DFT results

r²SCAN on r²SCAN+rVV10 geometries gives a surface N atom (bonded to 2 Si, and to Al of the adsorbate; 1.4 Å below the adsorbate-free surface's top heavy atom) beside the adsorbed product of the step N-AlMe2* + NH3 → N-AlMe(NH2)* + CH4 (earlier: AlMe3 monomer binds at N-H and loses Me as CH4) on β-Si3N4(0001) with 6.0 NH2 and 6.0 NH per nm² (coverage 0.67 per nm²) (remark: the product may have lower forms) a ground-state q_Bader(N) of -2.32 e and an atoms-in-molecules (AIM) charge on N with the core vacancy present and its charge counted of -1.72 e.